DFT (r2SCAN) gives Ca4NiCu3 (Pmm2, #25) a ΔE_f of -0.09 eV per atom.
r2SCAN+rVV10 gives Al(NO3)(SeO4)·7H2O (P-1) a mean net atomic charge of N from Bader analysis of 0.90 e, a mean net atomic charge of H from Bader analysis of 0.66 e, a mean net atomic charge of Al from Bader analysis of 2.62 e, a mean net atomic charge of Se from Bader analysis of 2.97 e and a mean net atomic charge of O from Bader analysis of -1.12 e.
DFT (r2SCAN) gives BaZr(IO3)6 (P-1) an average atomic basin volume of barium from Bader analysis of 24.1 Å³, an average atomic basin volume of zirconium from Bader analysis of 9.9 Å³, an average atomic basin volume of iodine from Bader analysis of 17.6 Å³ and an average atomic basin volume of oxygen from Bader analysis of 16.2 Å³.
DFT (r2SCAN) predicts that Y2Ni2Pd (Immm, #71) has an average volume per atom of 18.4 Å3/atom.
r2SCAN+rVV10 gives C12H4N2S2 (P-1, #2) an average atomic basin volume of carbon from Bader analysis of 10.2 Å³, an average atomic basin volume of hydrogen from Bader analysis of 6.5 Å³, an average atomic basin volume of nitrogen from Bader analysis of 22.3 Å³ and an average atomic basin volume of sulfur from Bader analysis of 22.7 Å³.
r2SCAN+rVV10 gives Fe4Te3S (P4mm) a valence-band hole effective mass within the ab plane of 0.84 mₑ.
DFT (r2SCAN) predicts that Ag2GeAsSe4 (P1, #1) has a computed VBM–CBM gap of 0.00 eV.
r2SCAN+rVV10 gives RbBe2InCl6 (C2/c, #15) a Rb-site V_zz of 3.29 ×10²¹ V/m², an EFG asymmetry parameter η at the Rb site of 0.83, a magnitude of e²qQ/h at the Rb site of 10.6 MHz, a max. NQR freq. (Rb) of 5.88 MHz, a Be-site V_zz of 0.97 ×10²¹ V/m² and an EFG asymmetry parameter η at the Be site of 0.08.
DFT (r2SCAN) predicts that Ag3ReCl2F6 (C2/m, #12) has a Néel temperature T_N of 4.4 K, a magnetic transition temperature from mean-field theory (MFT) of 6.5 K, a Curie–Weiss θ of -1.4 K, a magnon band width of 2.0 meV, a maximum spin-wave velocity of 0.82 km/s and a minimum magnon velocity v_min of 0.49 km/s.
DFT (r2SCAN) predicts that Mg8Rh2In (C2/m, #12) has a shear modulus G of 14.7 GPa, a Young's modulus E of 39.5 GPa, a transverse contraction ratio of 0.34, a theoretical density of 3.76 g/cm^3, a bulk modulus (K) of 36.0 GPa and a universal anisotropy factor A_U of 8.1.
DFT (r2SCAN) predicts that HfNbFeSi2 (C2/m, #12) has a Hf-site V_zz of -8.73 ×10²¹ V/m², an EFG asymmetry parameter η at the Hf site of 0.78, a magnitude of e²qQ/h at the Hf site of 711 MHz, a max. NQR freq. (Hf) of 143 MHz, a Nb-site V_zz of 6.03 ×10²¹ V/m² and an EFG asymmetry parameter η at the Nb site of 0.84.
DFT (r2SCAN) gives oldhamite (calcium sulphide) a compression modulus of 62 GPa. In experiments on it, the bulk modulus is 56.7 GPa (298 K, isothermal).
r2SCAN shifted to the HSE06 gap predicts that Sr2Pt(OH)8 (P21/c, #14) has a direct absorption onset at α = 1 μm⁻¹ of 4.74 eV, a computed excess of the optical onset over the energy gap of 0.16 eV, a direct absorption onset at α = 10 μm⁻¹ of 4.89 eV, a linear absorption coefficient (direct transitions, 589 nm) of 0.00 per μm and an ideal solar cell efficiency for a 0.5 μm thick absorber with direct absorption only of 0.0 %.
r2SCAN+rVV10 gives K2TiS3 (C2/c, #15) a ΔE(VB1–VB2) of 0.11 eV.
DFT (r2SCAN) predicts that MgRh3 (I4/mmm, #139) has a mean net atomic charge of Mg from Bader analysis of 1.61 e and a mean net atomic charge of Rh from Bader analysis of -0.54 e.
DFT (r2SCAN) predicts that Ba3Ag4Al2 (C2/m, #12) (remark: metallic, and in good metals electrons carry most of the heat) has a B/G of 2.98, a longitudinal sound velocity v_L of 2.94 km/s, a v_t of 1.41 km/s, an average sound speed v_avg of 1.59 km/s, a θ_D of 153 K and a lower limit of lattice thermal conductivity of 0.34 W m-1 K-1.
DFT (r2SCAN) gives TaFe2Ni (P4/mmm, #123) an intensity reflection coefficient at 450 nm of 58 %, an intensity reflection coefficient at 550 nm of 60 %, an intensity reflection coefficient at 633 nm of 55 % and an intensity reflection coefficient at 650 nm of 55 %.
DFT (r2SCAN) gives HP-rubidium triborate an electron mass 8° off the [101] direction of 0.47 mₑ, an electron effective mass along b of 0.62 mₑ and an electron mass 4° off the [10−1] direction of 0.68 mₑ.
DFT (r2SCAN) gives ScHf4S8 (R-3m, #166) an absorption cross section per unit volume of a small sphere in water from 400 to 700 nm of 8.1 μm²/μm³ and an absorption cross section per unit volume of a small sphere in water from 700 to 1350 nm of 20 μm²/μm³.
r2SCAN+rVV10 predicts that KScSiSe4 (P21/m, #11) has an electron density-of-states effective mass of 1.9 mₑ, a 300 K effective density of conduction-band states N_C of 6.4e+19 cm⁻³, a spacing of the two lowest CBs of 0.22 eV, an effective mass of holes of 0.95 mₑ, a density of states effective mass of holes of 2.5 mₑ and a 300 K effective density of valence-band states N_V of 1e+20 cm⁻³.
r2SCAN+rVV10 gives Nb3SeI6Cl (P3m1) an average volume per atom of 30.3 Å3/atom.
DFT (r2SCAN) gives AgZn15 (P-6m2) an Im ε_inter at ħω = 0.5 eV of 108, an Im ε_inter at ħω = 0.75 eV of 34, an Im ε_inter at ħω = 1 eV of 16, an Im ε_inter at ħω = 1.25 eV of 22, an Im ε_inter at ħω = 1.5 eV of 54 and an Im ε_inter at ħω = 2 eV of 48.
DFT (r2SCAN) gives Y2Ni7P4 (Pmn21, #31) an average atomic basin volume of yttrium from Bader analysis of 13.8 Å³, an average atomic basin volume of nickel from Bader analysis of 11.6 Å³ and an average atomic basin volume of phosphorus from Bader analysis of 15.5 Å³.
hybrid DFT (HSE06) predicts that CaFe5O7 (P21/m, #11) has a maximum absolute site-projected moment within Fe spheres of 4.01 Bohr magnetons and a maximum absolute site-projected moment within O spheres of 0.16 Bohr magnetons.